When MgSc2SnN4 (I-42m) is calculated with PET-OMat-S (machine-learned potential) (remark: without LO-TO splitting), the top zone-centre optical mode is 610 1/cm. We ran MACE-MPA-0 (machine-learned potential) on V4CuGa (Cmmm) (remark: without LO-TO splitting) and found that its top zone-centre optical mode is 256 1/cm.